Simulation summary

formula & symmetry & system & theory & result & experiment \\
\hline
Cu1 O5 Ti2 & #15 & - & r2SCAN+U & cell volume per atom 10.6 Å^3/atom & - \\
Cu1 In7 Na6 Se14 & #146 & - & r2SCAN & G 23 GPa; modulus of elasticity in tension 57 GPa & - \\
coesite (SiO$_2$) & - & - & r2SCAN & ΔE$_f$ -3.01 eV per atom & formation enthalpy = -906 kJ/mol (coesite) \\
In1 O3 Sc1 & #148 & - & HSE06 & cell volume per atom 12.2 Å^3/atom & - \\
LaMgSb2 & Pbcm & (100) surface & r2SCAN+rVV10 & work function Φ 4.22 eV & - \\
Ag1 Ga1 Ge1 P4 Si1 & #82 & - & r2SCAN & theoretical VBM–CBM gap 0.78 eV & - \\
Cs1 Rh1 Te2 & #166 & - & r2SCAN+rVV10 & ΔE$_f$ -0.72 eV per atom & - \\
O2 Pb1 Zn1 & #46 & - & HSE06 & magnetization M 0.00 μ_B/atom & - \\